Computed values

compound	symmetry	functional	resistivity ρ at 300 K [μΩ cm]
LaPd2Au	R-3m	r2SCAN	19